Computed values

[r²SCAN] TiAl3-type Ni3Ta, (100) facet, 3.6 Å film: calculated E_gap = 0.00 eV
[HISS] PdCo3Fe4 (I4/mmm, #139), (100) facet, 5.8 Å film: calculated E_gap = 0.00 eV
[GW (G₀W₀@HSE06)] Cd2GeSiP4 (I-4, #82): calculated E_gap = 2.22 eV
[HSE06] Sn2Ni3CoY4 (Cm, #8): calculated E_gap = 0.00 eV
[HISS] Nb2MoGa2 (P4/mbm), (101) surface, 9.3 Å film: calculated E_gap = 0.00 eV
[r2SCAN+rVV10] La2OSe2 (Cmc21): calculated E_gap = 2.29 eV
[PBEsol+DMFT] CoCrTa2 (P4/mmm, #123): calculated E_gap = 0.00 eV
[HSE12s] Ti4FePd3 (P4/mmm), (110) surface, 8.0 Å film: calculated E_gap = 0.00 eV
[GGA-PBEsol] V2MgO6 (C2/c, #15), (001) facet, 10.8 Å film: calculated E_gap = 2.72 eV
[B3LYP] Ga2SbP (Pmc2_1, #26): calculated E_gap = 1.23 eV
[r²SCAN] Co3Fe4 (R-3m, #166), (0001) facet, 5.7 Å film: calculated E_gap = 0.00 eV
[HSE06] AlNiIrY2 (Imm2, #44), (100) facet, 8.3 Å film: calculated E_gap = 0.00 eV
[LAK] CdMgSe2 (R-3m, #166), (11-20) facet, 7.9 Å film: calculated E_gap = 1.12 eV
[MGGAC] Sn6AuPdSb2 (C2, #5): calculated E_gap = 0.00 eV
[HSE06] TaHf2Si2, slab cut parallel to the (100) plane, about 14 Å thick (on the ordered crystal's own axes), with Zr for the outermost Hf: calculated E_gap = 0.00 eV
[r²SCAN] Ga2BAs2Sb (Imm2, #44), (100) facet, 5.8 Å film: calculated E_gap = 0.44 eV